## Li6BiAs in P4/mmm
DFT (PBEsol) results
bulk modulus: 35 GPa

## La2WMoN6 in Pmm2, +2.4% uniaxial strain along [010]
DFT (PBE) results
lattice constant a: 3.893 Å
lattice constant b: 7.976 Å
density: 7.734 g/cm³
mean distance to the nearest neighbour: 2.026 Å
shortest distance from N to its first shell of neighbours: 1.769 Å
longest distance from N to its first shell of neighbours: 2.041 Å

## ordered W0.375Mo0.625N in C2/m
PET-OMAD-S (machine-learned potential) results
lowest optical phonon at the zone centre (negative if imaginary): -157.6 cm⁻¹

## CsBiF4 in R-3m, sheared by +0.75% between the [0001] and [1-100] axes
PET-OMAD-S (machine-learned potential) results
energy relative to the unstrained cell: 0.062 meV/atom
shear stress: 0.136 GPa

## YSc2InN4 in R3m, (0001) plane strained biaxially by +0.75%
PET-MAD-S 1.6 (machine-learned potential) results
energy relative to the unstrained cell: 1.829 meV/atom
mean in-plane stress, positive in tension: 3.047 GPa

## tetragonal tungsten trioxide in P4/ncc
DFT (PBEsol) results
remark: doubtful
electron effective mass: 0.26 electron masses
experimental value: WO3 (P21/c): electron mass = 0.9 m_e (298 K, approximate value)

## MnPtAgGe in F-43m
PET-OMat-S (machine-learned potential) results
lowest optical phonon at the zone centre (negative if imaginary): 83.31 cm⁻¹

## Co3PtPd8Ni4 in R3m, external pressure of 4 GPa
DFT (PBEsol) results
magnetic moment: 0.7 μB per atom

## ordered Si0.5Ge0.5 in P3m1
PET-OMat-S (machine-learned potential) results
bulk modulus: 71 GPa

## NiPt in R-3m, sheared by +3% between the [0001] and [11-20] axes
DFT (PBE) results
mean distance to the nearest neighbour: 2.608 Å
shortest distance from Ni to its first shell of neighbours: 2.608 Å
longest distance from Ni to its first shell of neighbours: 2.714 Å

## Y2ScBN4 in Cm
DFT-LDA results
formation energy: -1.5 eV per atom

## ordered PbSe0.5Te0.5 in R-3m, external pressure of 1 GPa
DFT (PBEsol) results
lattice constant a: 4.402 Å
lattice constant c: 21.54 Å
density: 8.559 g/cm³
mean distance to the nearest neighbour: 3.078 Å
shortest distance from Pb to its first shell of neighbours: 3.044 Å
longest distance from Pb to its first shell of neighbours: 3.182 Å

## cassiterite (tin dioxide), sheared by +2.25% between the [100] and [001] axes
PET-OMat-S (machine-learned potential) results
energy relative to the unstrained cell: 1.692 meV/atom
shear stress: 1.915 GPa

## BeFeCo2 in P4/mmm
DFT (PBEsol) results
density of states within about 0.2 eV of the Fermi level: 0.608 states/eV per atom
mean Fermi velocity: 2.673 10⁵ m/s
spin polarisation near the Fermi level: -11.14 %
largest spin moment on one atom: 2.405 μB

## RuCuAl4 in I422
PW91 results
remark: doubtful: it includes the strain energy of another functional's geometry
formation energy: -0.3 eV per atom

## Sn2ZrTiO6 in Amm2, (001) plane strained biaxially by +0.75%
r2SCAN meta-GGA results
longest distance from Sn to its first shell of neighbours: 2.576 Å
strain normal to the (001) plane: -0.763 %

## Hf4Mo2BN in P-3m1
revPBE results
remark: doubtful: it includes the strain energy of another functional's geometry
formation energy: -0.3 eV per atom

## W2AlN3 in P-6m2
SevenNet-0 (machine-learned potential) results
volume: 10 Å³ per atom

## ordered Zr0.5Ti0.5Se2 in P2/m, (100) plane strained biaxially by +1.5%
PBE+D3(BJ) results
density of states within about 0.2 eV of the Fermi level: 0.196 states/eV per atom
energy relative to the unstrained cell: 3.688 meV/atom
mean in-plane stress, positive in tension: 1.838 GPa

## VCl3 in R-3, +1.5% biaxial strain in the (0001) plane
r2SCAN meta-GGA results
remark: not the ground state
magnetic moment: 0.0 μB per atom

## ordered ZnSe0.5S0.5 in P3m1, -2% uniaxial strain parallel to [11-20]
r²SCAN+D3(BJ)-ATM results
lowest optical phonon at the zone centre (negative if imaginary): 45.47 cm⁻¹
mean electronic relative permittivity: 5.848
long-wavelength refractive index (mean over directions): 2.418

## Sn2C3Si3 in P3m1, at 2 GPa
DFT (PBEsol) results
lattice constant a: 3.466 Å
lattice constant c: 11.60 Å
density: 4.924 g/cm³
mean distance to the nearest neighbour: 2.026 Å
mean distance from the C site to its 4 nearest neighbours: 2.085 Å

## NbSSe in P-6m2, P-6m2 chemical order, 35% hetero-pairs
DFT-LDA results
remark: doubtful: it includes the strain energy of another functional's geometry
energy relative to the P3m1 order: 0.291 meV/atom

## TiNbSi4 in Amm2
DFT (PBEsol) results
formation energy: -0.6 eV per atom